{"compound": "Lu2CuTiO6", "space_group": "#14", "method": "r²SCAN+U", "largest local moment [Bohr magnetons]": 0.55, "Js [T]": 0.00, "E(lowest non-FM order) − E(FM) [meV per magnetic atom]": -116}
{"compound": "Sr2EuSbO6", "space_group": "#148", "method": "DFT-r2SCAN", "remark": "the magnetic order is undecided", "largest local moment [Bohr magnetons]": 5.92, "Js [T]": 0.48, "E(lowest non-FM order) − E(FM) [meV per magnetic atom]": 1}